First-principles data

## In3Al3P5As (space group P1), neutral As-on-In antisite (site 1 of 3), 24-atom cell
DFT (r2SCAN) results
mean outward shift of the defect site's first shell of neighbours: -0.005 Å
largest shift of a host atom: 0.104 Å

## Fe<sub>2</sub>ZnAl (space group P4/mmm, No. 123), neutral Zn antisite on the Al site (ZnAl), supercell size: 32 atoms
DFT-PBEsol results
density of states within about 0.4 eV of the Fermi level: 0.719 states/eV per atom
spin polarisation near the Fermi level: -54.75 %
net spin moment of the cell: 32.54 μB
largest spin moment on one atom: 2.149 μB

## Mg<sub>2</sub>ScPd<sub>2</sub> (space group P-3m1, No. 164), substitutional Cu on the Mg site (CuMg), on 1 of 12 sublattice sites
TM results
density of states within about 0.4 eV of the Fermi level: 0.541 states/eV per atom

## Ta<sub>3</sub>NbV<sub>2</sub>C<sub>3</sub> (space group Cm, No. 8), neutral interstitial vanadium, supercell size: 27 atoms
DFT (r2SCAN) results
largest shift of a host atom: 0.216 Å

## CuAs<sub>7</sub>PS<sub>7</sub>Br (space group P2<sub>1</sub>/c, No. 14), substitutional Te on the Br site (TeBr), on 1 of 4 sublattice sites
rVV10 results
substitution energy: 2.13 eV

## MgRh<sub>6</sub>Si<sub>4</sub> (space group P-6m2, No. 187), neutral Si antisite on the Rh site (SiRh) (5-fold site), relative to the pure elements, supercell of 33 atoms
DFT-PBEsol results
formation energy: 1.20 eV

## GdSnO (space group P4/nmm, No. 129), neutral O vacancy (VO), relative to the pure elements, supercell of 24 atoms
DFT (r2SCAN) results
remark: doubtful: it includes the strain energy of another functional's geometry
formation energy: 6.00 eV

## Li<sub>2</sub>SrSe<sub>2</sub> (11-20) (space group P-3m1, No. 164), film thickness 12.9 Å
TPSS results
electron affinity: 1.81 eV

## PbBiO<sub>2</sub>F (space group P2<sub>1</sub>/m, No. 11)
SevenNet-l3i5 (machine-learned potential) results
volume: 19.0 Å³ per atom

## TiTa<sub>5</sub>Al<sub>2</sub>C<sub>4</sub> (space group P3m1, No. 156), substitutional Ge on the Al site (GeAl) (next to 6 Al and 6 Ta), on 1 of 8 sublattice sites
DFT (r2SCAN) results
substitution energy: 0.60 eV

## MgLaCuZn (space group F-43m), (110) surface, 12.2 Å film
hybrid DFT (HSE06) results
density of states within about 0.2 eV of the Fermi level: 0.462 states/eV per atom

## MoIrRh<sub>3</sub>Ni<sub>3</sub> (space group P-4m2, No. 115)
r²SCAN+rVV10 results
density of states within about 0.4 eV of the Fermi level: 1.354 states/eV per atom

## Mn5Si3-type Y<sub>5</sub>Si<sub>3</sub>, substitutional As on the Si site (AsSi), on 1 of 12 sublattice sites
DFT (r2SCAN) results
density of states within about 0.4 eV of the Fermi level: 0.574 states/eV per atom

## Ru<sub>3</sub>PtGa<sub>4</sub> (space group R-3m, No. 166), substitutional Cd on the Ga site (CdGa) (14-fold site), on 1 of 16 sublattice sites
DFT (r2SCAN) results
density of states within about 0.4 eV of the Fermi level: 0.379 states/eV per atom

## TlPdF<sub>3</sub> (space group Pm-3m, No. 221), substitutional In on the Tl site (InTl), on 1 of 8 sublattice sites
rev-vdW-DF2 results
density of states within about 0.4 eV of the Fermi level: 0.275 states/eV per atom

## TiMo<sub>2</sub>Si<sub>2</sub>C<sub>5</sub> (space group P3m1, No. 156), substitutional Ga on the Si site (GaSi) (site 1 of 2), on 1 of 8 sublattice sites
DFT (r2SCAN) results
density of states within about 0.4 eV of the Fermi level: 0.461 states/eV per atom